DFT results

With r²SCAN, we obtain for the (011) surface of Nd6Fe2Ga (space group Immm) a γ_surf of 0.97 J m⁻².
Calculations on FeSe2 (space group P-421m, No. 113) with derived from r²SCAN and from the RPA on formation and cohesion (on r²SCAN's orbitals) yield a random-phase approximation energy of formation relative to the DFT value of -0.02 eV per atom.
With r²SCAN, we obtain for AgBr (space group F-43m, No. 216) an e_33,max of 0.37 C/m², a piezoelectric voltage coefficient g_33 along the direction of its maximum of 551.2 mV m/N, a hydrostatic piezoelectric strain constant of 0.0 pC/N, a highest piezoelectric coupling k² for thickness-longitudinal vibration of 6.0 %, a highest piezoelectric coupling k² for thickness-shear vibration of 30.3 % and a max. clamped-film piezoelectric constant e31,f of 0.47 C/m².
Calculations on the (10-10) facet of Al3MnTh2 (space group P63/mmc, No. 194) with r²SCAN yield a γ_surf of 1.32 J m⁻².
Calculations on GaOPZn (space group Pca21, No. 29) with r²SCAN+rVV10 yield a formation energy per atom of -1.00 eV per atom.
Calculations on BeCo4Pd6Pt4 (space group I4/mmm, No. 139) with PBEsol yield a D_calc of 13.98 g/cc, an energy relative to competing phases of 31 meV per atom and an electronic DOS g(E_F) of 0.93 per eV per atom.
With r²SCAN+rVV10, we obtain for B3S6Sc (space group P-31c, No. 163) a formation energy per atom of -0.83 eV per atom.
With HSE06, we obtain for Cs6Ge6MgSi2 (space group Fmm2, No. 42) a formation energy per atom of -0.19 eV per atom.
With r²SCAN, we obtain for As4LaScSr3 (space group Pnma, No. 62) an atomic volume of 30.9 Å³/atom.
With PBEsol with the coupling to phonons, with spin-orbit coupling, we obtain for NiAs-type BiRh a Sommerfeld coefficient with SOC of 6.07 mJ/(mol K²).
Calculations on Fe5O8 (space group C2/m, No. 12) with r²SCAN+U yield a computed minimum direct band gap of 0.14 eV.
Calculations on Pt4Si (space group Pmma, No. 51) with r²SCAN yield a D_calc of 17.44 g/cc, an energy relative to competing phases of 2 meV per atom, an E_coh per atom of 5.96 eV per atom and an electronic DOS g(E_F) of 0.63 per eV per atom.
Calculations on AsTa (space group I41md, No. 109) with r²SCAN yield a D_calc of 12.25 g/cc, an energy relative to competing phases of -54 meV per atom, an E_coh per atom of 6.05 eV per atom and an electronic DOS g(E_F) of 0.05 per eV per atom.
Calculations on CN4Zr2 (space group P63/mmc, No. 194) with derived from r²SCAN and from the RPA on formation and cohesion (on r²SCAN's orbitals) yield an unsigned error in the DFT E_form relative to RPA of 0.18 eV per atom.
Calculations on Cr2MnTe6V (space group P-31m, No. 162) with r²SCAN yield a net magnetic moment μ of 1.21 μB per atom.
Calculations on NaPd2Pb (space group Fm-3m) with r²SCAN+rVV10 yield a bulk modulus K of 92 GPa.
With r²SCAN, we obtain for scheelite-type GeHfO4 a net magnetic moment μ of 0.00 μB per atom.
With r²SCAN+rVV10, we obtain for the (11-1) surface of Mg2(CH2O2N)(BO3) (space group C2) (remark: may be polar) a γ_surf of 0.98 J m⁻².
Calculations on Co6Ge2Mn3P (space group Immm, No. 71) with r²SCAN yield a bulk modulus K of 219 GPa.
Calculations on the (100) surface of Ba2SrWO6 (space group Fm-3m) with r²SCAN (remark: perhaps lowered by a distortion) yield a γ_surf of 0.94 J m⁻².
Calculations on Au5Pd3 (space group P-6m2, No. 187) with r²SCAN yield a G of 37 GPa and a modulus of elasticity of 104 GPa.
Calculations on Fe2(S2)(SO4)2·22H2O (space group P-1, No. 2) with r²SCAN+rVV10 yield an energy relative to competing phases of 25 meV per atom.
With r²SCAN+rVV10, we obtain for Au2O5Pb (space group C2/c, No. 15) a formation energy per atom of -0.41 eV per atom.
With r²SCAN, we obtain for LiCu3Ti2O6 (space group C2/m) a net magnetic moment μ of 0.00 μB per atom.